crystal  space group  functional  remark  mixing energy relative to CoAu2Ga2 and NiAu2Ga2 in the P3m1 structure [meV/atom]
rhombohedral Co2NiAu6Ga6  R3  vdW-DF-cx  doubtful: it includes the strain energy of another functional's geometry  3.115